r²SCAN run on Al₂As₄In₃N in #160, in the unit cell of In₃Al₂NP₄ finished: density of states N(E) averaged over approximately EF ± 0.2 eV = 0.041 states/eV per atom
r2SCAN+rVV10 run on TiCu2Sn in P4/mmm, on the lattice of TiCu2Ge finished: density of states N(E) averaged over approximately EF ± 0.2 eV = 0.596 states/eV per atom, average electron speed at the Fermi level = 3.637 10⁵ m/s
LDA run on TaZr2TiN4 in Cmmm finished: density of states N(E) averaged over approximately EF ± 0.2 eV = 0.415 states/eV per atom
HSE06 run on titanium copper silicide (TiCu₂Si) in #123 (remark: doubtful: it relaxed to a cell whose proportions differ from the given one's by over 8%) finished: density of states N(E) averaged over approximately EF ± 0.2 eV = 0.313 states/eV per atom, average electron speed at the Fermi level = 5.510 10⁵ m/s, Hill-averaged shear modulus GH = 58.88 GPa, Young's modulus E in the Hill approximation = 154.6 GPa, C11 = 202.2 GPa, C12 = 162.6 GPa
PBEsol run on Al5N3PAs in Imm2 finished: density of states N(E) averaged over approximately EF ± 0.2 eV = 0.049 states/eV per atom, Hill-averaged shear modulus GH = 60.17 GPa, Young's modulus E in the Hill approximation = 156.9 GPa, Poisson's ratio νH in the Hill approximation = 0.304, empirical Vickers hardness estimate = 9.086 GPa, polycrystalline P-wave velocity = 7.997 km/s
PBEsol run on barium calcium nitride (BaCaN₄) in #5 finished: density of states N(E) averaged over approximately EF ± 0.2 eV = 0.457 states/eV per atom, Hill-averaged shear modulus GH = 29.55 GPa, Young's modulus E in the Hill approximation = 76.39 GPa, Poisson's ratio νH in the Hill approximation = 0.292, polycrystalline P-wave velocity = 4.842 km/s, transverse acoustic velocity vT in polycrystalline form = 2.623 km/s
optB88-vdW run on MgLaCu2 in Fm-3m, +3.6% biaxial strain in the (111) plane, other dimensions held finished: density of states N(E) averaged over approximately EF ± 0.2 eV = 0.737 states/eV per atom, average electron speed at the Fermi level = 4.115 10⁵ m/s, mean biaxial stress (tension positive) = 3.727 GPa
r2SCAN+rVV10 run on Ru-Cu-Al compound Ru₃Cu₂Al₅ in #10 (remark: doubtful) finished: density of states N(E) averaged over approximately EF ± 0.2 eV = 0.267 states/eV per atom
LDA run on lithium hafnium indium carbide (LiHf₄InC₂) in #187 finished: density of states N(E) averaged over approximately EF ± 0.2 eV = 0.536 states/eV per atom
HSE12 run on zirconium ruthenium palladium silicide (Zr₂Ru₃PdSi₃) in #38 finished: density of states N(E) averaged over approximately EF ± 0.2 eV = 0.413 states/eV per atom
MS-PBEl run on chromium tantalum carbide (Cr₂Ta₂C₃) in #12, +2% (010) biaxial strain finished: density of states N(E) averaged over approximately EF ± 0.2 eV = 0.469 states/eV per atom
LDA run on ScPd2Ag in P4/mmm finished: density of states N(E) averaged over approximately EF ± 0.2 eV = 0.356 states/eV per atom, average electron speed at the Fermi level = 2.342 10⁵ m/s
r2SCAN+rVV10 run on Sr-Ca-Cu compound SrCa₃Cu in #221, in the unit cell of SrCa₃Pt (remark: doubtful) finished: density of states N(E) averaged over approximately EF ± 0.2 eV = 1.047 states/eV per atom
MS2 run on MoN in P63/mmc, +1.5% uniaxial strain along [0001] finished: density of states N(E) averaged over approximately EF ± 0.2 eV = 0.352 states/eV per atom, total energy per atom referenced to zero strain = 4.584 meV atom⁻¹, tension-positive uniaxial stress = 10.05 GPa
TM run on Ti-Ru-Rh-Al compound TiRu₂RhAl₂ in #65, under uniaxial strain of +1.2% in the [010] direction finished: density of states N(E) averaged over approximately EF ± 0.2 eV = 0.389 states/eV per atom
r²SCAN run on CsCl-type CoSi in Pm-3m, -0.5% uniaxial strain along [001] finished: density of states N(E) averaged over approximately EF ± 0.2 eV = 0.480 states/eV per atom, average electron speed at the Fermi level = 2.698 10⁵ m/s, degree of spin polarisation around EF = -64.30 %, maximum local spin moment = 0.967 μB, total energy per atom referenced to zero strain = 0.247 meV atom⁻¹, tension-positive uniaxial stress = -1.230 GPa
HSE06 run on TiNbAu in P4/nmm finished: density of states N(E) averaged over approximately EF ± 0.2 eV = 0.695 states/eV per atom
LDA run on sodium molybdenum chloride (NaMoCl₆) in #148 finished: density of states N(E) averaged over approximately EF ± 0.2 eV = 0.719 states/eV per atom, degree of spin polarisation around EF = 92.91 %, maximum local spin moment = 0.809 μB
rMS-RPBEl run on Ba-Pt-Zn compound Ba₂Pt₂Zn in #166, in the unit cell of Ba₂Rh₂Zn finished: density of states N(E) averaged over approximately EF ± 0.2 eV = 0.505 states/eV per atom
PBEsol run on W-Nb compound WNb₂ in #2 finished: density of states N(E) averaged over approximately EF ± 0.2 eV = 0.932 states/eV per atom
r2SCAN-L run on V-Mo-Cr compound V₂MoCr in #225, under uniaxial strain of +0.75% in the [110] direction finished: density of states N(E) averaged over approximately EF ± 0.2 eV = 0.894 states/eV per atom, average electron speed at the Fermi level = 4.819 10⁵ m/s, total energy per atom referenced to zero strain = 0.356 meV atom⁻¹, tension-positive uniaxial stress = 0.967 GPa
LDA run on Sc-Ga compound Sc₂Ga in #139 finished: density of states N(E) averaged over approximately EF ± 0.2 eV = 0.974 states/eV per atom, average electron speed at the Fermi level = 2.435 10⁵ m/s
WC run on rhodium germanide (Rh₃Ge₂) in #164 finished: density of states N(E) averaged over approximately EF ± 0.2 eV = 0.276 states/eV per atom
r2SCAN+SOC run on Hg-Pd-Cu compound Hg₂PdCu₃ in #164 finished: density of states N(E) averaged over approximately EF ± 0.2 eV = 0.311 states/eV per atom
MS-PBEl run on Mo-Cr-Mn compound Mo₂CrMn₃ in #166 finished: density of states N(E) averaged over approximately EF ± 0.2 eV = 1.329 states/eV per atom
r²SCAN run on ScHfAu2 in Fm-3m finished: density of states N(E) averaged over approximately EF ± 0.2 eV = 0.859 states/eV per atom, average electron speed at the Fermi level = 4.430 10⁵ m/s, direction-averaged Drude plasma frequency = 5.303 eV, ⟨ρλ⟩ (orientational average) = 9.008 10⁻¹⁶ Ω m²
LDA run on Nb-V-Mo compound NbVMo in #156 finished: density of states N(E) averaged over approximately EF ± 0.2 eV = 1.032 states/eV per atom, average electron speed at the Fermi level = 4.109 10⁵ m/s
PBEsol run on CMo₂NTi₂ in #44 finished: density of states N(E) averaged over approximately EF ± 0.2 eV = 0.741 states/eV per atom, Hill-averaged shear modulus GH = 100.8 GPa, Young's modulus E in the Hill approximation = 261.4 GPa, direction-averaged Drude plasma frequency = 4.080 eV, ⟨ρλ⟩ (orientational average) = 10.05 10⁻¹⁶ Ω m², Poisson's ratio νH in the Hill approximation = 0.297
r²SCAN run on La-Au compound LaAu in #63, in the unit cell of LaNi finished: density of states N(E) averaged over approximately EF ± 0.2 eV = 0.626 states/eV per atom, average electron speed at the Fermi level = 5.012 10⁵ m/s, direction-averaged Drude plasma frequency = 4.746 eV, ⟨ρλ⟩ (orientational average) = 13.96 10⁻¹⁶ Ω m²
r²SCAN run on Hf5GaN4 in I4/m, at 6 GPa finished: density of states N(E) averaged over approximately EF ± 0.2 eV = 0.286 states/eV per atom
PBEsol+SOC run on Mn-Ir-Ga compound MnIr₂Ga in #123 finished: density of states N(E) averaged over approximately EF ± 0.2 eV = 0.464 states/eV per atom, maximum local spin moment = 3.373 μB, largest orbital moment magnitude on any atom = 0.094 μB
HSE06 run on Mn-Pd-Pb compound MnPd₂Pb in #225 finished: density of states N(E) averaged over approximately EF ± 0.2 eV = 0.339 states/eV per atom, degree of spin polarisation around EF = -1.78 %, maximum local spin moment = 4.565 μB